Computed values

With ωB97M-V/SMD//B3LYP-D4, we obtain for the first transition state in the aqueous cleavage of the Sn-O bond of Sn(CH3)(OH)2-OSn(OH)2CH3 (a cluster model of a tin-oxo resist) by NH3 (3 further explicit waters, etchant at 1 mol/L, a path on which the metal first binds the new group; at this point: Sn-N forms) a Wiberg bond index of the Sn–O bond to the leaving group of 0.52 and an IAO partial charge of the leaving oxygen atom of -0.86 e.
With ωB97M-V/SMD//B3LYP-D4, we obtain for the first transition state in the aqueous cleavage of the Sn-O bond of Sn(CH3)2(OH)-OSn(OH)2CH3 (a cluster model of a tin-oxo resist) by HF2⁻ (3 further explicit waters, etchant at 1 mol/L, a path on which the metal first binds the new group; at this point: Sn-F forms and H transfer) a Wiberg bond index of the Sn–O bond to the leaving group of 0.62, a q_IAO(central Sn) of 1.71 e, an IAO partial charge of the leaving oxygen atom of -1.01 e and a WBI(Sn–F, forming) of 0.07.
Calculations on the second transition state in the aqueous cleavage of the Sn-O bond of Sn(OH)3-OSi(OH)3 (a cluster model of a silicate of Sn) by HF2⁻ (3 further explicit waters, etchant at 1 mol/L, a path on which the metal first binds the new group; at this point: Sn-F forms and 2 H transfers) with ωB97M-V/SMD//B3LYP-D4 yield a Wiberg bond index of the Sn–O bond to the leaving group of 0.48, a q_IAO(central Sn) of 2.00 e, an IAO partial charge of the leaving oxygen atom of -1.03 e and a WBI(Sn–F, forming) of 0.05.
With ωB97M-V/SMD//B3LYP-D4, we obtain for the first transition state in the aqueous cleavage of the Sn-O bond of Sn(OH)3-OIn(OH)2(H2O) (a cluster model of an oxide of In, Ga, Zn or Sn, such as IGZO or ITO) by HF2⁻ (3 further explicit waters, etchant at 1 mol/L, a path on which the metal first binds the new group; at this point: Sn-F forms) a Wiberg bond index of the Sn–O bond to the leaving group of 0.40, a q_IAO(central Sn) of 1.94 e, an IAO partial charge of the leaving oxygen atom of -0.88 e and a WBI(Sn–F, forming) of 0.07.
With ωB97M-V/SMD//B3LYP-D4, we obtain for the first intermediate in the aqueous cleavage of the Sn-O bond of Sn(CH3)(OH)2-OSn(OH)2CH3 (a cluster model of a tin-oxo resist) by two HF (3 further explicit waters, etchant at 1 mol/L, its parts already together, a path on which the metal first binds the new group; at this point: with the bond whole and a new group other than water on the metal) a Wiberg bond index of the Sn–O bond to the leaving group of 0.39.
Calculations on the first transition state in the aqueous cleavage of the Sn-O bond of Sn(OH)3-OSn(OH)2CH3 (a cluster model of a tin-oxo resist) by H3PO4 (3 further explicit waters, etchant at 1 mol/L, a path on which the metal first binds the new group; at this point: Sn-O forms) with ωB97M-V/SMD//B3LYP-D4 yield a Wiberg bond index of the Sn–O bond to the leaving group of 0.41.